Crystal & Space group & Functional & Temperature coefficient of resistivity at 300 K [% per K] & ρ(77 K) [μΩ cm] & Lowest 8 nm nanowire resistivity among the three axes at 300 K [μΩ cm] & Current-weighted electron mean free path at 300 K [nm] & Drude scattering time τ at 300 K [fs] & Wiedemann–Franz electronic thermal conductivity at 300 K [W m⁻¹ K⁻¹] \\
\hline
LuCoC2 & Amm2 & r²SCAN & 0.45 & 3.7 & 38 & 5.3 & 17 & 17 \\